Within TASK, substitutional nitrogen (N_O) near the interface in an amorphous HfO2-on-InGa3Zn2O8 stack, both layers amorphous (0.1 Å from interface 1 in a-InGa3Zn2O8, coordinated by 2 Hf and 1 In) (remark: one site in one model; shallow levels aren't counted; includes a wider rearrangement of the stack; a more oxidized form may be more stable) is found to have a most stable defect charge state with the Fermi energy at the amorphous InGa3Zn2O8 valence-band edge of 5 e and a q(EF = E_CBM), a-InGa3Zn2O8 of -1 e.